2H-molybdenum disulfide, Al interstitial (Al_i); DD-RSH-CAM (remark: a lower state may be missing; this method missed its lab check); (2+/1+) charge transition level above the VBM: 0.39 eV; (2+/1+) charge transition level below the CBM: 1.07 eV